CdPb2As2 [R-3m] / r2SCAN+rVV10 / formation energy from the elements -0.13 eV/atom
Li3NiPd12B2 [Cm] / r2SCAN / formation energy from the elements -0.30 eV/atom
CuCdSi3As5 [P1] / r2SCAN+rVV10 / formation energy from the elements -0.12 eV/atom
Co2Ni3In [P-3m1] / r2SCAN / formation energy from the elements -0.03 eV/atom
RbSbO3 [P-31c] / r2SCAN / formation energy from the elements -1.74 eV/atom
YMg2O2(PO4) [P-1] / r2SCAN+rVV10 / formation energy from the elements -3.13 eV/atom
Cs7TlMg4CoMn3(CN)24 [R3m] / r2SCAN / formation energy from the elements -0.33 eV/atom
Ba2TeF2 [I4/mmm] / r2SCAN+rVV10 / formation energy from the elements -3.40 eV/atom
MnRuF5 [P-1] / r2SCAN+U / formation energy from the elements -2.31 eV/atom
MnTi3N4 [Pm-3m] / PBEsol / formation energy from the elements -1.52 eV/atom
Sr2TeO5 [P21/c] / r2SCAN / formation energy from the elements -2.34 eV/atom
Ag2Zn2SiO5 [Pc] / r2SCAN / formation energy from the elements -1.59 eV/atom
NaMoRe2O6 [P-1] / r2SCAN / formation energy from the elements -1.79 eV/atom
Co2Ni6Cu2H5 [P-3m1] / PBEsol / formation energy from the elements -0.06 eV/atom
Fe5CoPd2N2 [I4/mmm] / r2SCAN / formation energy from the elements -0.15 eV/atom
SrMg3In [Pmma] / r2SCAN / formation energy from the elements -0.25 eV/atom